Calculated properties

With r2SCAN, we obtain for the 11 non-hydroxyl O atoms (those within 4 Å of the defect) at interstitial H (charge -1; as a hydroxyl; nearest metals Zn at 2.3 Å, In at 2.5 Å, Zn at 2.5 Å, In at 2.7 Å and In at 3.0 Å) in amorphous InGaZnO_x (In/Ga/Zn molar ratio 3/1/1) (remark: not checked against measurements; a learned potential made the glass; metals trap two of the electrons, and in HSE06 such forms are almost never as stable as charge +1; without the cell's charged background, about 0.2 eV higher per unit of positive charge) an average O 1s XPS binding-energy shift (initial-state approximation, referenced to the same atoms without the defect) of -0.21 eV.

Calculations on the step MoOCl3* + B* → MoOCl2* + BCl* on Mo(110) with a preadsorbed B coverage of 23.2 nm⁻² (in-plane cell area 1.12 nm²) with rev-vdW-DF2 yield a Mo-Cl bond length in the transition state (breaking bond) of 2.72 Å, a TS Cl···B distance (bond formation) of 2.15 Å, an abs(ν_imag) at the TS, rigid slab of 126 1/cm, a net Bader charge on the adsorbate in the activated complex of -1.36 e and a zero-point energy contribution to the forward activation barrier of -0.05 eV.

With PBEsol at r²SCAN's lattice, we obtain for a defect pair of a Ga monovacancy and interstitial H (V_Ga–H_i) in zinc-blende GaP (charge -2, C3v symmetry, local vibrational mode: the 2nd highest of 3, a bend or wag of H across its bond to P, 2-fold degenerate) a harmonic vibrational frequency (64-site supercell, single k-point) of 600 1/cm.

With r2SCAN, we obtain for a Ga atom (bonded to 4 O; 3.75 Å from the defect) at an O vacancy holding one H (charge -1; as H on metal; the missing O was bonded to 2 In and 2 Zn; nearest metals In at 1.4 Å, In at 2.3 Å, Zn at 2.4 Å, Zn at 3.1 Å and Zn at 3.1 Å) in amorphous InGaZnO_x (In/Ga/Zn molar ratio 2/1/3) (remark: not checked against measurements; a learned potential made the glass; it may ionize in a larger cell; metals trap two of the electrons, and in HSE06 such forms are almost never as stable as charge +1; without the cell's charged background, about 0.2 eV higher per unit of positive charge; with the core hole its sign may differ) an initial-state gallium 1s core-electron binding energy minus its mean value in the film without defects of -0.25 eV and a Ga 1s BE shift (initial state only, same atom, defective minus pristine) of -0.14 eV.

Calculations on vacancy-assisted Sb migration in TaC (Fm-3m) (substituting for Ta, as a complex with a vacant Ta site) with RPBE on r²SCAN geometries (remark: not checked against measurements; activation energies built on it missed their lab check) yield a 3D migration barrier of 4.98 eV and a highest saddle-point energy for solute jumps, relative to the most stable solute–vacancy pair of 2.59 eV.

Calculations on a freestanding (001)-oriented tetragonal Hf0.5Zr0.5O2 (P42/nmc) thin film with a thickness of 6 cation layers (indices based on a 3.6 × 3.6 × 5.2 Å unit cell, alternating Hf/Zr layers, 1 extra O (peroxo) per 26 Å² on each side) with r²SCAN on r²SCAN+rVV10 geometries (remark: not checked against measurements; the bare film is only metastable; it may have no barrier to the lower form; only metastable) yield an energy of the peroxide-bearing film minus that of the bare film and the O2 consumed, per added O of 0.062 eV.

With HSE06-D3(BJ)//r²SCAN+rVV10, we obtain for the ligand transfer F* + Hhfac → hfac* + HF, which hands hfac to a top Ga atom (originally bonded to 3 N and 3 F) on GaN (0001) slab carrying 0.75 F per top Ga (surface area of 1.40 nm² per cell) (remark: r2SCAN+rVV10 missed its lab check on barriers; a higher saddle may lie on the way; other bonds change too; the polar slab has an unscreened field) an activation energy from the adsorbed state of 0.31 eV, an activation energy of the reverse reaction, measured from the adsorbed products of 0.93 eV and a maximum energy climb along the path through desorption, from any state to a later one of 1.34 eV.

With rev-vdW-DF2, we obtain for (CH3)2NNH2(ads) → CH3N(CH2)NH2(ads) + H(ads) on Ru(0001) with 1.3 nm⁻² of preadsorbed 1,5-cyclooctadiene (1.59 nm² cell, cod: 1,5-cyclooctadiene) (remark: this method missed its lab check on clean surfaces' barriers) an activation barrier relative to the adsorbed reactant of 0.62 eV.

With optB88-vdW on rev-vdW-DF2 geometries, we obtain for an ordered monolayer of the amine C6H7N (R-NH2 → RNH2*, R = phenyl) on bare β-Mo2N(001) (3.69 molecules per nm², 2 per cell) (remark: not checked against measurements; r2SCAN+rVV10's magnetism here may be an artefact; noisy by about 0.05 eV) a work function of the bare surface of 4.15 eV.

With rev-vdW-DF2, we obtain for an ordered monolayer of the phosphonic acid C4H11O3P (R-PO(OH)2 → RPO3H* + ½ H2, R = butyl) on bare Al(111) (4.84 molecules per nm², 1 per cell) (remark: this kind of calculation missed its lab check; such tilts were far too large) a tail tilt angle θ from the surface normal of 38 degrees.

With r2SCAN, we obtain for an O atom (bonded to 3 Ga and 1 Zn; 2.72 Å from the defect) at interstitial H (charge -1; as a hydroxyl; nearest metals Ga at 2.4 Å, Ga at 2.5 Å, In at 2.5 Å, Ga at 3.3 Å and Ga at 3.5 Å) in amorphous InGaZnO_x (In/Ga/Zn molar ratio 1/4/1) (remark: not checked against measurements; a learned potential made the glass; the structure isn't a minimum in HSE06; metals trap two of the electrons, and in HSE06 such forms are almost never as stable as charge +1; includes a lasting rearrangement of the glass; without the cell's charged background, about 0.2 eV higher per unit of positive charge; with the core hole its sign may differ) an initial-state oxygen 1s core-electron binding energy minus its mean value in the film without defects of 0.09 eV and an O 1s BE shift (initial state only, same atom, defective minus pristine) of 0.20 eV.

Calculations on the reaction Sn(tfac)* + 3 F* → Sn vacancy + SnF3(tfac)(g) (tfac = trifluoroacetylacetonate) at a top Sn atom (originally bonded to 5 O and 1 F) on fluorinated rutile SnO2(110), with 9.3 F per nm² (1.29 nm² cell) with r²SCAN+rVV10 (remark: not checked against measurements; sensitive to the slab's thickness) yield a desorption energy of the etching product of 5.43 eV.

With HSE06-D3(BJ)//r²SCAN+rVV10, we obtain for the etch step (*Si)2(*SiH)SiH + HCl(g) → (*Si)2SiHCl + *SiH2 (HCl breaking the Si-Si dimer bond; doped with P; P in place of a subsurface Si, two bonds from the site) on dimerized Si(100)-(2×1) with one terminal Si-H bond per dimer atom (simulation cell of 1.18 nm²) (remark: not checked against measurements; a state is metallic, and so sensitive to the k-mesh; its electronic state is in doubt) an adsorption energy of the pre-reaction complex (negative if exothermic) of -0.24 eV.

Calculations on Si/Ti-terminated Ti5Si3(0001) with adsorbed cyclo-CCCHCHCH with rev-vdW-DF2 (remark: the program warned about an electronic state) yield a minimum adsorbate–surface C–Ti distance of 2.12 Å, a minimum adsorbate–surface C–Si distance of 1.97 Å, a longest C-C bond length in the adsorbate of 1.47 Å and a longest intra-adsorbate C-H bond length of 1.10 Å.

With TASK, we obtain for In on Si's site near the interface of pseudomorphic Si0.75Ge0.25 on Si(001) (Δz = 2.0 Å into Si from interface 1, site with coordination 4 (all Si)) (remark: one site in one model; one charge is only metastable; the same calculation in HSE06 missed its lab check) a Fermi level position above the Si0.75Ge0.25 VBM where the stable charge state changes between 0 and -1 of -0.16 eV.

With r²SCAN+rVV10//rev-vdW-DF2, we obtain for crystalline Fe2(CO)6(Se2) (crystalline molecular solid, P-1 symmetry, primitive-cell Z = 2) (remark: the same calculation in rev-vdW-DF2 missed its lab check on differences between like compounds) a static sublimation energy without vibrational contributions of 101.7 kJ/mol and a ΔH_subl at T = 298 K of 97.0 kJ/mol.

Calculations on a bilayer of GaSe-type Ga2SSe (S-Ga-Ga-Se from the bottom) on ZrS2 in AbC AbbA stacking (sites lettered from the bottom, anions in capitals, strained to a common lattice) with HSE06 on r²SCAN+rVV10 geometries (remark: not checked against measurements) yield a calculated band-gap energy of 1.43 eV.

Calculations on Ti-doped GaN (P63mc, 2.78% of Ga sites substituted, 1.2×10²¹ cm⁻³) (periodic array of neutral dopants, at the undoped r2SCAN lattice, site symmetry m) with r2SCAN (remark: not checked against measurements; another form is close in energy, and other methods may prefer it) yield an average Ti nearest-neighbor distance of 1.997 Å, a minimum nearest-neighbour distance of Ti of 1.972 Å, a longest Ti nearest-neighbor bond length of 2.029 Å, an off-site displacement of the titanium atom of 0.06 Å, a net magnetic moment per dopant of 0.90 Bohr magnetons and a mean radius R_1 of the replaced atom's first coordination shell in the dopant-free host of 1.948 Å.

Calculations on the band of the antisymmetric Ge-H stretch of GeH3 bonded to Ge (2 modes per cell) at the reacting site after the step GeH4(g) → GeH3* + H* (at the two atoms of one dimer (bare Ge and bare Ge)) on bare Ge(001)-2×1 (in-plane cell area of 2.6 nm²) with PBEsol (remark: the product may have lower forms) yield a mean length of the bonds involved in the stretch of 1.537 Å.

With RPBE on r²SCAN+rVV10 geometries, we obtain for a shorted capacitor of wurtzite Al0.67Sc0.33N (0001) between Ti-ended TiN(111) electrodes (8 cation planes thick, ordered alloy with zigzag chains of the rarer cation, rock-salt TiN strained to fit the film, single domain, with Al in place of the metal of the electrode's first plane at its top interface, at the top electrode) (remark: the same calculation in r2SCAN+rVV10 missed its lab check; the electrode is strained by up to 5.6%; an interface reacted; includes any change in the interface's bonding) a Δφ_Bn on switching P from pointing toward the electrode to pointing away from it of -0.98 eV.

Calculations on interstitially incorporated Au in amorphous W36Si14N50 (relaxed from the largest voids, site-averaged) with RPBE on r²SCAN geometries (remark: the same calculation in r2SCAN missed its lab check; a learned potential made the glass; other atoms move most in some hops; the glass settled further at some sites; single hops understate the barrier to diffusion) yield an E_m of the easiest single hop of 1.14 eV and an insertion energy at the transition state of the easiest hop, with respect to bulk Au of 2.65 eV.

With ωB97M-V/SMD//B3LYP-D4, we obtain for the first TS on the Ge–Si cleavage pathway for attack of HF together with H3O⁺ on the SiGe model cluster GeH(SiH3)2-SiH3 in water (3 further explicit waters, etchant at 1 mol/L, its parts already together, dissociative path; at this point: Ge-Si breaks and 2 H transfers) a Ge–Si(leaving group) Wiberg bond index of 0.47, an IAO partial charge of the central Ge of 0.07 e and an IAO charge q(Si) of the leaving atom of 0.62 e.

Calculations on a Ga atom (bonded to 4 O; 3.61 Å from the defect) at an O vacancy (charge 0; the missing O was bonded to 1 Ga and 2 Zn; nearest metals Ga at 1.5 Å, Zn at 1.6 Å, Zn at 2.5 Å, Ga at 3.2 Å and Ga at 3.5 Å) in amorphous Ga-Zn oxide (Ga:Zn = 5:1) with HSE06 on r²SCAN geometries (remark: such values missed their lab check; a learned potential made the glass; the sign means little, as η is near 1) yield a quadrupole interaction constant C_Q of the ⁷¹Ga nucleus of 14.9 MHz.

Calculations on the reaction HCl(g) → HCl(surface, split or whole) on SrO-terminated tetragonal SrTiO3(001), hydroxylated and reconstructed, with bridging OH (two Sr each) and lattice OH, plus 1.7 adsorbed HCl per nm² (surface area of 1.21 nm² per cell) with (RPA+rSE)@PBEsol//r²SCAN+rVV10 (remark: not checked against measurements; a rebuilt layer, which a real surface needn't reach; rSE may overbind here) yield an average reaction energy from zero to this coverage of -1.89 eV.

With r²SCAN+rVV10, we obtain for an isolated slab of 7 cation layers cleaved from bulk α-Al2O3 (corundum, R-3c) along the (0001) plane (La-doped, 1 La for Al per 78 Å² cell, dopants in the second cation plane, bare, 2 × 2 lateral supercell, indexing cell 4.8 × 4.8 × 13.0 Å) (remark: not checked against measurements) a mean Δ bond vector, doped vs undoped, in cation layer 1 from the dopant-side face of 0.37 Å, a mean Δ bond vector, doped vs undoped, in cation layer 2 from the dopant-side face of 0.32 Å, a mean Δ bond vector, doped vs undoped, in cation layer 3 from the dopant-side face of 0.06 Å, a mean Δ bond vector, doped vs undoped, in cation layer 4 from the dopant-side face of 0.02 Å, a mean Δ bond vector, doped vs undoped, in cation layer 5 from the dopant-side face of 0.00 Å and a mean Δ bond vector, doped vs undoped, in cation layer 6 from the dopant-side face of 0.00 Å.

Calculations on (La, V) co-doped monoclinic HfO2 (P21/c) with 6.25% La and 6.25% V on the cation sites (0 GPa, Hf28La2V2O64 quasirandom supercell, single configuration) with r²SCAN+rVV10 (remark: not checked against measurements) yield an average high-frequency dielectric constant ε_∞ of 4.78.

With HSE06 on r²SCAN geometries, we obtain for MgZnO2 (Pmc2₁) with 12.5% In substitution for Zn (2.6×10²¹ cm⁻³) (long-range-ordered alloy, regularly spaced neutral dopants, constrained to the pristine r2SCAN cell, no SO coupling) (remark: this method missed its lab check) an electron effective mass from the plasma frequency of 0.563 m_0 and a ħω_p of 2.55 eV.

Calculations on an ordered monolayer of the sulfonic acid C4H10O3S (R-SO3H → RSO3* + H*, R = butyl, H* on a surface anion) on bare wurtzite ZnO(10-10) (3.98 molecules per nm², 2 per cell) with rev-vdW-DF2 (remark: this kind of calculation missed its lab check; such changes were mostly too negative) yield a ΔΦ (vacuum level shift, no band bending) of -0.64 eV.

Calculations on a normally bonded Si-Si pair near the interface between SiO2 and the (001) face of Si0.5Ge0.5 constrained to the Si in-plane lattice parameter (at a depth of 1.6 Å in the Si0.5Ge0.5 from interface 1) with TASK (remark: one site in one model; shallow levels aren't counted) yield a charge state stable throughout the band gap of Si0.5Ge0.5 of 0.00 e.

With r2SCAN, we obtain for a vacancy of Zn in ZnTe (F-43m) (net spin 1 μB at charge -1 and 0 μB at charge -2) (remark: depends on the cell's size; such barriers missed their lab check, and real ones can be far lower) a hole capture barrier from Marcus theory (initial charge state -2) of 0.29 eV.

Calculations on the reaction Ni(CO)4* → Ni(CO)3* + CO* on Ni-terminated δ-Ni2Si(100) (axes b < a < c) precovered with 3.8 CO per nm² (in-plane cell area 1.05 nm²) with RPBE//rev-vdW-DF2 (remark: the layer rearranges into a higher form than its reference, and a lower one may exist; it may split as it lands; only an estimate, as no saddle converged) yield an activation barrier relative to the adsorbed reactant of 0.06 eV.

Calculations on carbon on the oxygen site near the interface of a-Al2O3 on a-InGa3Zn2O8 (z = 1.8 Å into amorphous InGa3Zn2O8, with z = 0 at interface 1) with HSE06 (remark: one site in one model; one charge is only metastable; the glass itself may hold the carrier; includes a wider rearrangement of the stack; an unsure charge correction; this method missed its lab check) yield a (+4/+2) charge transition level above the VBM of amorphous InGa3Zn2O8 of 2.87 eV.